Simulation summary

DFT-HSE06 predicts that Pd_Zr in monoclinic ZrO2 (space group #14) (spin-1/2 center with charge -1 and roughly C1 symmetry) has an integrated spin density summed over all O sites of 0.31 electrons, an integrated spin density summed over all Pd sites of 0.67 electrons and an integrated spin density summed over all Zr sites of 0.02 electrons.